Simulation summary

HSE predicts that an O vacancy near the HfO₂/SiO₂/Si₀.₇₅Ge₀.₂₅(001) interface (Si₀.₇₅Ge₀.₂₅ strained to Si) (2.6 Å into the amorphous SiO2 from interface 1, the upper (001) face of Si0.75Ge0.25 against SiO2, total charge 0, reaction: among the atoms of Si-Si + H2O, a step that breaks Si-H and O-H and forms Si-H and O-H) (remark: one path at one site in one model; not checked against measurements) has an initial-state energy relative to the isolated neutral site and gas-phase H₂O of -2.68 eV and a relative energy of the final state (zero: separated neutral site and H₂O gas molecule) of -2.68 eV.